crystal & space group & theory & result \\
\hline
TaMoSi & P6̄2m & r2SCAN-L & D(E) averaged from about 0.4 eV below to about 0.4 eV above EF 0.388 states/eV per atom \\
Ru6CuRhAl16 & C2/m & MACE-MPA-0 (machine-learned potential) & Hill shear modulus 75.51 GPa; aggregate Young's modulus Y (VRH) 195.3 GPa; highest Γ-point phonon frequency of the simulation cell 416.1 cm-1; mixing enthalpy with respect to Immm Ru₃CuAl₈ and Immm Ru₃RhAl₈ 0.144 meV per atom; VRH Poisson's ratio 0.293; longitudinal wave velocity of the polycrystalline aggregate 6.550 km s⁻¹ \\